Simulation summary

Q: What does PBE give for PbGe₃ [Cmcm, no. 63] (in the unit cell of SnGe₃)?
A: The ⟨dNN⟩ is 2.514 Å and the ⟨d⟩ from the Pb site to its 4 NNs is 2.705 Å.

Task: estimate the PBEsol result for Ag4S3 [R-3m] (on the lattice of Ag4Se3).
Answer: ⟨dNN⟩ 2.639 Å and average first-shell bond length around the S site 2.723 Å

Task: estimate the r2SCAN result for ZrZn3 [I4/mmm] (on the lattice of ZrAl3).
Answer: ⟨dNN⟩ 2.769 Å and ⟨d⟩ from the Zn site to its 12 NNs 2.907 Å

Task: estimate the PBE result for CoPd [P3m1, no. 156] (under biaxial strain of +2% in the (112̄0) plane, other dimensions fixed).
Answer: ⟨dNN⟩ 2.587 Å, d_min(Co–first shell) 2.456 Å and distance from Co to its farthest first-shell neighbor 2.723 Å

Q: What does PBEsol give for Co₂GePd₂Si₅ [P4mm, no. 99] (in the unit cell of Co₂AgPd₂Si₅)?
A: The ⟨dNN⟩ is 2.509 Å and the ⟨d⟩ from the Ge site to its 12 NNs is 2.851 Å.

Task: estimate the PBE result for Li₄CaCdGe₂ [R3̄m, no. 166] (under biaxial strain of +2% in the (0001) plane, other dimensions fixed).
Answer: ⟨dNN⟩ 2.776 Å, d_min(Li–first shell) 2.652 Å and distance from Li to its farthest first-shell neighbor 3.302 Å

Task: estimate the PBE result for V₂O₅ (vanadium pentoxide) [I4/mmm, no. 139] (in the unit cell of Ta₂O₅).
Answer: ⟨dNN⟩ 1.920 Å and ⟨d⟩ from the V site to its 5 NNs 1.931 Å

Q: What does PBE give for PbAl2SnO6 [P4/mmm] (on the lattice of PbRu2SnO6)?
A: The ⟨dNN⟩ is 2.115 Å and the ⟨d⟩ from the Al site to its 6 NNs is 1.989 Å.

Task: estimate the PBEsol result for CsBaInP₂ [P4̄m2, no. 115] (in the unit cell of RbBaInP₂).
Answer: ⟨dNN⟩ 3.035 Å and ⟨d⟩ from the Cs site to its 6 NNs 3.581 Å

Task: estimate the PBE result for Ba₂SI₂ [Ibam, no. 72] (+3% [010] uniaxial strain, lateral dimensions fixed).
Answer: ⟨dNN⟩ 3.251 Å, d_min(Ba–first shell) 3.002 Å and distance from Ba to its farthest first-shell neighbor 3.002 Å

Task: estimate the PBEsol result for a two-dimensional (2D) nanosheet of In₆Se₅S (biaxial in-plane strain ε = -2.4%).
Answer: ⟨dNN⟩ 2.580 Å, vertical height h between the lowest and highest atoms 5.473 Å, d_min(S–first shell) 2.509 Å and distance from S to its farthest first-shell neighbor 2.509 Å

Task: estimate the LDA result for a sheet of MgZnPI (+3% uniaxial strain in its plane, at right angles to a shortest lattice vector).
Answer: ⟨dNN⟩ 2.475 Å, vertical height h between the lowest and highest atoms 4.028 Å, d_min(I–first shell) 2.849 Å, distance from I to its farthest first-shell neighbor 2.863 Å and in-plane transverse strain -1.058 %

Task: estimate the PBEsol result for NiCuAl [F4̄3m, no. 216] (in the unit cell of RuCuAl).
Answer: ⟨dNN⟩ 2.427 Å and ⟨d⟩ from the Ni site to its 4 NNs 2.427 Å

Task: estimate the PBEsol result for a two-dimensional (2D) nanosheet of BiSbTe₃.
Answer: ⟨dNN⟩ 3.034 Å, vertical height h between the lowest and highest atoms 7.423 Å, a 4.281 Å and average first-shell bond length around the Te site 3.093 Å

Q: What does PBE give for PdNi₆ [R3̄, no. 148] ([11̄00]–[0001] shear strain: +1.5%)?
A: The ⟨dNN⟩ is 2.480 Å, the d_min(Pd–first shell) is 2.557 Å and the distance from Pd to its farthest first-shell neighbor is 2.581 Å.

Q: What does PBEsol give for CoMn [R3̄m, no. 166] (in the unit cell of CoAl)?
A: The ⟨dNN⟩ is 2.466 Å and the ⟨d⟩ from the Mn site to its 12 NNs is 2.574 Å.